Relaxed structures from a DFT study of the Ga vacancy at the As core of the perfect 60° dislocation in GaAs (F-43m)

They can include metastable forms and reference structures, such as a clean host or a free molecule. Learned potentials proposed many of the starting structures, and made any amorphous part.

The defect in the dipole's cell (As288Ga287, charge -3), relaxed in r2SCAN:
575
Lattice="18.9511 -19.7375 -0.8986 22.6495 19.7375 0.508 0 0 16.0337" pbc="T T T"
As 24.804 -0.422 -0.22
As 23.014 -3.706 0.022
Ga 18.331 -2.911 0.028
Ga 25.319 -2.859 0.016
As 12.889 -0.523 -0.016
Ga 23.181 -6.168 0.148
As 16.11 -3.812 0.135
As 20.648 -16.864 0.199
Ga 23.027 -16.026 0.192
As 23.189 -13.557 0.228
Ga 25.553 -12.756 0.245
As 25.605 -10.265 0.23
Ga 20.929 -9.457 0.221
As 20.876 -6.996 0.17
As 27.955 -6.901 0.209
Ga 16.283 -6.239 0.235
As 30.344 -3.422 0.181
Ga 16.121 -16.048 0.258
As 16.277 -13.595 0.318
Ga 18.581 -12.755 0.259
As 18.628 -10.301 0.265
Ga 27.948 -9.415 0.273
Ga 30.301 -5.969 0.284
Ga 11.964 -2.904 0.324
Ga 14.075 -9.516 0.377
As 14.026 -7.103 0.373
As 11.782 -10.299 0.504
Ga 32.884 -2.729 0.493
Ga 9.557 -6.196 0.609
As 7.24 -6.966 0.712
As 9.663 -3.773 0.682
As 40.441 -0.44 0.651
As 33.526 -0.312 0.709
Ga 35.928 0.437 0.665
Ga 5.207 -2.835 0.848
As 36.462 2.863 0.827
Ga 8.257 0.317 0.907
As 5.785 -0.432 1.039
Ga 1.207 0.437 1.038
Ga 32.121 3.962 1.006
Ga 34.434 7.033 0.955
As 8.818 2.763 1.114
As 32.12 6.354 1.06
As 29.882 3.12 1.173
Ga 11.341 3.501 1.158
Ga 29.848 10.348 1.16
As 11.297 6.043 1.253
Ga 13.634 6.937 1.327
Ga 27.564 7.114 1.254
As 13.653 9.459 1.281
As 27.549 9.541 1.262
Ga 25.346 13.602 1.335
As 16.186 2.821 1.43
Ga 25.44 3.756 1.414
As 18.382 6.139 1.409
As 25.315 6.208 1.356
Ga 20.69 6.975 1.408
As 20.665 9.439 1.378
Ga 15.997 10.277 1.351
Ga 22.971 10.283 1.352
As 23.04 12.74 1.377
As 16.067 12.764 1.355
Ga 18.427 13.559 1.395
As 25.534 16.05 1.41
As 23.2 2.871 1.51
Ga 18.5 3.667 1.489
As 18.633 16.021 1.452
Ga 21.006 16.862 1.462
Ga 16.692 0.399 1.675
Ga 23.606 0.429 1.745
As 14.548 -0.737 1.784
As 21.352 -0.438 1.771
As 28.261 -0.346 1.783
As 19.528 -3.728 2.049
Ga 21.798 -2.878 1.999
Ga 30.277 0.883 2.014
As 26.602 -3.641 2.061
Ga 28.954 -2.749 2.122
As 17.202 -16.892 2.248
Ga 19.537 -16.032 2.211
Ga 22.04 -12.736 2.233
As 22.093 -10.27 2.228
Ga 24.423 -9.446 2.225
As 17.431 -7.042 2.245
As 24.388 -6.971 2.166
Ga 19.703 -6.183 2.172
Ga 26.714 -6.118 2.189
Ga 15.025 -3.099 2.217
As 19.711 -13.573 2.256
Ga 15.178 -12.751 2.338
As 29.113 -10.294 2.297
Ga 17.488 -9.484 2.278
As 31.477 -6.873 2.317
As 15.203 -10.32 2.37
Ga 12.892 -6.324 2.402
As 12.802 -3.926 2.38
Ga 10.632 -9.508 2.522
Ga 33.857 -6.113 2.455
As 34.026 -3.634 2.503
As 10.615 -7.106 2.578
Ga 36.46 -2.863 2.564
Ga 6.104 -6.176 2.736
Ga 8.536 -3.04 2.738
As 36.991 -0.435 2.661
Ga 39.364 0.411 2.664
As 6.223 -3.749 2.82
Ga 32.564 0.713 2.752
Ga 35.45 3.775 2.853
As 35.532 6.201 2.937
As 9.109 -0.675 3.026
As 2.302 -0.415 3.025
Ga 4.694 0.434 3.03
As 33.157 3.076 2.977
As 5.211 2.869 3.09
Ga 7.657 3.628 3.108
Ga 30.984 7.123 3.086
As 30.962 9.527 3.141
Ga 28.754 3.919 3.189
As 7.756 6.124 3.156
As 28.704 6.33 3.242
Ga 10.131 6.917 3.234
As 12.659 2.711 3.264
As 24.119 9.466 3.347
Ga 12.486 10.338 3.265
Ga 26.401 10.328 3.279
As 26.451 12.762 3.32
As 26.587 2.923 3.423
Ga 14.973 3.623 3.424
As 14.867 6.117 3.354
As 21.873 6.163 3.416
Ga 17.191 6.963 3.401
Ga 24.154 7.015 3.363
As 17.177 9.442 3.363
Ga 19.505 10.263 3.382
As 19.579 12.729 3.396
Ga 21.909 13.566 3.39
Ga 24.454 16.894 3.425
Ga 13.174 0.262 3.526
As 19.741 2.856 3.521
Ga 22.018 3.705 3.496
As 22.116 16.022 3.452
Ga 20.143 0.412 3.736
Ga 27.036 0.504 3.738
As 17.883 -0.452 3.753
As 24.806 -0.419 3.791
As 23.016 -3.702 4.032
Ga 18.366 -2.883 4.04
Ga 25.32 -2.855 4.024
As 20.651 -16.865 4.204
Ga 23.029 -16.028 4.198
As 23.189 -13.559 4.236
As 25.605 -10.268 4.238
Ga 20.929 -9.456 4.231
As 20.879 -6.996 4.182
As 27.955 -6.903 4.217
Ga 23.183 -6.164 4.156
As 16.17 -3.83 4.213
As 30.343 -3.422 4.19
Ga 16.12 -16.048 4.265
As 16.277 -13.596 4.327
Ga 18.58 -12.754 4.269
Ga 25.552 -12.76 4.253
As 18.628 -10.3 4.278
Ga 27.949 -9.419 4.281
Ga 16.296 -6.26 4.274
Ga 30.3 -5.97 4.293
Ga 14.073 -9.508 4.392
As 14.029 -7.091 4.399
Ga 11.682 -3.063 4.378
As 11.165 -0.692 4.376
As 11.779 -10.286 4.506
Ga 32.882 -2.73 4.502
Ga 9.485 -6.355 4.616
As 7.171 -7.038 4.723
As 9.485 -3.973 4.721
As 40.449 -0.442 4.655
As 33.523 -0.312 4.718
Ga 35.924 0.437 4.673
As 36.461 2.863 4.835
Ga 5.213 -2.847 4.853
As 5.745 -0.431 5.049
Ga 8.174 0.349 5.023
Ga 1.22 0.435 5.033
Ga 32.12 3.966 5.013
Ga 34.433 7.043 4.96
As 8.828 2.763 5.125
As 32.119 6.36 5.066
As 29.881 3.123 5.181
Ga 29.814 10.293 5.169
Ga 11.365 3.446 5.251
As 11.312 6.006 5.251
Ga 13.645 6.926 5.337
Ga 27.552 7.091 5.263
As 13.655 9.45 5.287
As 27.52 9.51 5.27
Ga 25.348 13.601 5.34
Ga 25.435 3.748 5.422
As 18.396 6.154 5.421
As 25.304 6.196 5.365
Ga 20.702 6.985 5.417
As 20.671 9.447 5.386
Ga 15.999 10.274 5.359
Ga 22.976 10.287 5.359
As 23.042 12.743 5.383
As 16.067 12.761 5.362
Ga 18.428 13.558 5.403
As 25.536 16.049 5.41
As 16.244 2.836 5.482
As 23.195 2.868 5.518
Ga 18.543 3.687 5.509
As 18.635 16.02 5.459
Ga 21.009 16.861 5.466
As 14.462 -0.544 5.639
Ga 16.683 0.394 5.723
As 21.348 -0.437 5.782
As 28.259 -0.343 5.794
Ga 23.603 0.428 5.755
Ga 21.807 -2.875 6.016
Ga 30.276 0.886 6.022
As 19.537 -3.718 6.066
As 26.602 -3.637 6.07
Ga 14.941 -2.94 6.134
Ga 28.954 -2.746 6.13
Ga 19.537 -16.035 6.216
Ga 22.038 -12.735 6.24
As 22.094 -10.269 6.235
Ga 24.422 -9.443 6.231
As 24.389 -6.968 6.174
Ga 19.708 -6.175 6.182
Ga 26.713 -6.113 6.194
As 17.203 -16.895 6.253
As 19.711 -13.576 6.262
Ga 15.178 -12.753 6.346
As 29.116 -10.306 6.298
Ga 17.491 -9.489 6.296
As 17.441 -7.048 6.273
As 31.478 -6.878 6.324
As 15.205 -10.321 6.378
Ga 12.879 -6.283 6.411
As 12.757 -3.87 6.389
Ga 10.637 -9.519 6.539
Ga 33.857 -6.116 6.463
As 34.028 -3.636 6.51
As 10.615 -7.12 6.596
Ga 36.462 -2.865 6.571
As 36.991 -0.436 6.666
Ga 39.364 0.408 6.665
Ga 6.085 -6.194 6.753
As 6.179 -3.764 6.846
Ga 8.484 -3.078 6.776
Ga 32.563 0.715 6.76
Ga 35.449 3.778 6.86
As 35.53 6.205 6.943
As 2.294 -0.415 7.034
As 33.157 3.078 6.984
As 9.074 -0.71 7.074
Ga 4.676 0.435 7.055
As 5.21 2.867 7.098
Ga 7.659 3.623 7.134
Ga 30.984 7.119 7.098
Ga 28.752 3.915 7.199
As 7.758 6.118 7.162
Ga 10.138 6.898 7.236
As 30.962 9.521 7.151
As 12.661 2.712 7.325
As 28.703 6.325 7.252
Ga 12.486 10.331 7.272
Ga 26.393 10.318 7.291
As 26.434 12.753 7.332
As 26.583 2.921 7.433
Ga 14.977 3.638 7.444
As 14.869 6.125 7.371
As 21.873 6.163 7.427
Ga 17.196 6.967 7.413
Ga 24.153 7.011 7.374
As 17.178 9.444 7.373
As 24.112 9.461 7.358
Ga 19.507 10.265 7.391
As 19.579 12.73 7.404
Ga 21.909 13.566 7.397
Ga 24.455 16.891 7.431
Ga 13.152 0.25 7.519
As 19.752 2.86 7.542
Ga 22.026 3.706 7.511
As 22.117 16.022 7.458
Ga 27.028 0.502 7.749
As 17.892 -0.445 7.779
As 24.795 -0.419 7.806
Ga 20.149 0.414 7.752
As 23.019 -3.701 8.045
Ga 18.34 -2.879 8.042
Ga 25.322 -2.854 8.036
As 20.648 -16.866 8.21
Ga 23.024 -16.024 8.205
As 23.188 -13.556 8.239
As 25.605 -10.263 8.241
Ga 20.932 -9.456 8.24
As 20.881 -6.994 8.192
As 27.955 -6.898 8.218
Ga 23.185 -6.165 8.166
As 16.106 -3.755 8.15
As 30.345 -3.421 8.197
Ga 16.122 -16.053 8.272
As 16.279 -13.602 8.332
Ga 18.583 -12.762 8.278
Ga 25.55 -12.755 8.259
As 18.634 -10.309 8.288
Ga 27.948 -9.411 8.277
Ga 16.27 -6.202 8.259
Ga 30.302 -5.968 8.298
Ga 14.072 -9.504 8.392
As 14.021 -7.083 8.393
Ga 11.652 -3.035 8.413
As 11.14 -0.662 8.43
As 11.781 -10.293 8.521
Ga 32.885 -2.729 8.509
Ga 9.478 -6.361 8.631
As 7.165 -7.044 8.736
As 9.471 -3.98 8.748
As 40.44 -0.442 8.66
As 33.526 -0.311 8.724
Ga 35.928 0.437 8.68
As 36.46 2.864 8.842
Ga 5.184 -2.851 8.88
Ga 1.204 0.435 9.04
Ga 32.121 3.964 9.023
Ga 34.435 7.037 8.972
As 5.72 -0.436 9.069
Ga 8.154 0.326 9.078
As 8.814 2.75 9.148
As 32.12 6.357 9.077
As 29.881 3.121 9.19
Ga 29.812 10.287 9.179
Ga 11.341 3.462 9.29
As 11.302 6.018 9.266
Ga 27.55 7.086 9.273
As 13.654 9.451 9.297
As 27.517 9.505 9.281
Ga 25.432 3.743 9.434
As 18.392 6.153 9.433
As 25.301 6.191 9.376
Ga 13.64 6.928 9.354
Ga 20.698 6.981 9.427
As 20.666 9.443 9.397
Ga 15.999 10.274 9.37
Ga 22.97 10.283 9.37
As 23.033 12.739 9.395
As 16.068 12.761 9.372
Ga 18.429 13.557 9.412
Ga 25.337 13.595 9.354
As 25.516 16.044 9.426
As 16.234 2.836 9.498
As 23.191 2.865 9.534
Ga 18.534 3.686 9.522
As 18.636 16.019 9.467
Ga 21.011 16.86 9.475
As 14.442 -0.53 9.688
Ga 16.67 0.392 9.744
As 21.322 -0.437 9.811
As 28.262 -0.346 9.799
Ga 23.585 0.424 9.773
Ga 21.793 -2.874 10.019
Ga 30.278 0.884 10.026
As 19.521 -3.716 10.065
As 26.604 -3.641 10.079
Ga 14.935 -2.93 10.139
Ga 28.955 -2.749 10.138
Ga 19.539 -16.038 10.226
Ga 22.042 -12.739 10.25
As 22.097 -10.272 10.243
Ga 24.425 -9.446 10.239
As 24.392 -6.971 10.182
Ga 19.701 -6.173 10.187
Ga 26.716 -6.118 10.204
As 17.203 -16.894 10.263
As 19.714 -13.579 10.272
Ga 15.18 -12.757 10.349
As 29.109 -10.276 10.297
Ga 17.487 -9.48 10.29
As 17.429 -7.034 10.251
As 31.479 -6.87 10.331
As 15.206 -10.327 10.374
Ga 12.879 -6.298 10.412
As 12.765 -3.89 10.38
Ga 33.859 -6.111 10.471
As 34.029 -3.633 10.518
Ga 10.636 -9.52 10.551
As 10.613 -7.122 10.609
Ga 36.463 -2.863 10.579
As 36.993 -0.435 10.675
Ga 39.367 0.409 10.678
Ga 6.078 -6.198 10.766
Ga 8.468 -3.083 10.804
Ga 32.565 0.714 10.767
As 6.165 -3.77 10.863
Ga 35.45 3.776 10.869
As 2.268 -0.415 11.04
As 33.157 3.077 10.993
As 35.531 6.202 10.954
As 8.995 -0.714 11.142
Ga 4.635 0.447 11.058
As 5.198 2.872 11.102
Ga 30.984 7.117 11.107
Ga 7.645 3.632 11.153
Ga 28.754 3.914 11.209
As 7.751 6.13 11.163
Ga 10.119 6.944 11.233
As 30.961 9.519 11.16
As 28.703 6.324 11.261
Ga 12.486 10.343 11.278
Ga 26.388 10.314 11.3
As 26.428 12.748 11.343
As 12.613 2.756 11.364
As 26.587 2.919 11.442
As 14.86 6.12 11.386
As 21.865 6.155 11.438
Ga 17.186 6.961 11.425
Ga 24.146 7.005 11.384
As 17.175 9.441 11.384
As 24.107 9.456 11.367
Ga 19.504 10.261 11.402
As 19.577 12.727 11.415
Ga 21.907 13.564 11.411
Ga 13.067 0.296 11.52
Ga 14.951 3.626 11.458
Ga 22.01 3.696 11.524
As 22.111 16.02 11.472
Ga 24.448 16.89 11.451
As 19.73 2.852 11.558
As 17.808 -0.45 11.836
As 24.805 -0.423 11.807
Ga 20.089 0.403 11.782
Ga 27.035 0.5 11.754
As 23.013 -3.704 12.048
Ga 18.333 -2.879 12.047
Ga 25.318 -2.86 12.042
As 16.118 -3.788 12.132
As 20.648 -16.867 12.223
Ga 23.025 -16.029 12.22
Ga 20.93 -9.458 12.246
As 20.878 -6.997 12.194
As 27.957 -6.9 12.232
Ga 23.183 -6.167 12.172
As 30.345 -3.421 12.206
Ga 16.123 -16.049 12.281
As 16.279 -13.597 12.341
As 23.191 -13.559 12.252
Ga 18.582 -12.756 12.282
Ga 25.554 -12.755 12.269
As 18.629 -10.301 12.288
As 25.605 -10.265 12.252
Ga 27.948 -9.414 12.294
Ga 16.276 -6.226 12.254
Ga 30.302 -5.968 12.308
Ga 14.077 -9.524 12.392
As 14.03 -7.112 12.385
Ga 11.652 -3.072 12.39
As 11.113 -0.708 12.404
As 11.78 -10.293 12.534
Ga 32.884 -2.728 12.518
Ga 9.48 -6.35 12.644
As 7.169 -7.042 12.744
As 40.444 -0.442 12.676
As 33.526 -0.311 12.733
Ga 35.928 0.437 12.689
As 9.463 -3.974 12.774
Ga 5.19 -2.844 12.903
As 36.463 2.863 12.851
Ga 32.121 3.963 13.032
Ga 34.433 7.038 12.982
As 5.666 -0.422 13.06
Ga 1.211 0.435 13.062
As 8.791 2.746 13.138
As 32.119 6.356 13.087
Ga 8.073 0.297 13.18
As 29.882 3.121 13.2
As 11.278 6.081 13.247
Ga 29.812 10.29 13.187
Ga 11.304 3.554 13.347
Ga 27.55 7.088 13.281
As 13.652 9.464 13.303
As 27.518 9.507 13.289
Ga 25.434 3.744 13.441
As 18.376 6.131 13.444
As 25.302 6.192 13.383
Ga 13.626 6.945 13.361
Ga 20.685 6.969 13.437
As 20.662 9.434 13.407
Ga 15.997 10.279 13.378
Ga 22.968 10.279 13.381
As 23.035 12.736 13.406
As 16.068 12.765 13.38
Ga 18.428 13.559 13.422
Ga 25.34 13.597 13.367
As 25.521 16.044 13.442
As 16.174 2.807 13.527
As 23.194 2.862 13.539
Ga 18.489 3.655 13.535
As 18.634 16.021 13.477
Ga 21.007 16.861 13.487
As 21.347 -0.444 13.795
As 28.263 -0.346 13.808
Ga 16.529 0.35 13.832
Ga 23.601 0.422 13.768
As 14.282 -0.667 13.887
Ga 21.79 -2.883 14.027
Ga 30.278 0.884 14.038
As 19.517 -3.725 14.069
As 26.603 -3.642 14.087
Ga 14.954 -3.022 14.128
Ga 28.954 -2.749 14.147
Ga 19.538 -16.033 14.237
Ga 24.424 -9.446 14.249
As 24.389 -6.971 14.191
Ga 19.701 -6.18 14.191
Ga 26.715 -6.118 14.214
As 17.203 -16.892 14.273
As 19.712 -13.574 14.28
Ga 22.041 -12.737 14.258
As 22.094 -10.27 14.252
As 29.111 -10.286 14.32
Ga 17.488 -9.484 14.298
As 17.43 -7.041 14.258
As 31.478 -6.87 14.342
As 12.783 -3.978 14.333
Ga 15.179 -12.754 14.361
As 15.204 -10.323 14.389
Ga 12.878 -6.363 14.404
Ga 33.857 -6.111 14.48
As 34.027 -3.633 14.527
Ga 10.627 -9.522 14.565
As 10.605 -7.126 14.622
Ga 36.461 -2.863 14.589
As 36.992 -0.434 14.685
Ga 39.365 0.411 14.688
Ga 6.107 -6.161 14.773
Ga 8.519 -2.893 14.796
Ga 32.566 0.713 14.777
As 6.238 -3.734 14.868
Ga 35.451 3.775 14.877
As 9.334 -0.62 15.015
As 33.159 3.076 15.002
As 35.533 6.2 14.961
As 2.282 -0.415 15.064
Ga 4.664 0.437 15.095
As 5.203 2.869 15.119
Ga 7.655 3.632 15.138
Ga 30.982 7.117 15.117
Ga 28.753 3.915 15.217
As 7.754 6.128 15.179
As 30.958 9.519 15.169
As 12.513 2.607 15.263
As 28.702 6.325 15.269
Ga 10.128 6.929 15.255
Ga 12.485 10.341 15.29
Ga 26.4 10.33 15.309
As 26.586 2.92 15.449
Ga 14.782 3.605 15.425
As 14.842 6.111 15.382
As 21.871 6.16 15.444
Ga 17.168 6.954 15.428
Ga 24.152 7.013 15.391
As 17.171 9.437 15.39
As 24.118 9.464 15.376
Ga 19.499 10.26 15.409
As 19.576 12.726 15.423
As 26.454 12.766 15.352
Ga 21.905 13.564 15.419
Ga 22.017 3.702 15.526
As 22.111 16.021 15.481
Ga 24.447 16.892 15.461
As 19.74 2.85 15.554
As 17.901 -0.476 15.781
Ga 20.149 0.408 15.759
Ga 27.034 0.501 15.762
